Simulation summary

Mg4HfZrTi2O12 in R3, rhombohedral; TPSS (remark: doubtful: it includes the strain energy of another functional's geometry); ΔE_mix vs. R3 Mg2ZrTiO6 and R3 Mg2HfTiO6 0.473 meV atom⁻¹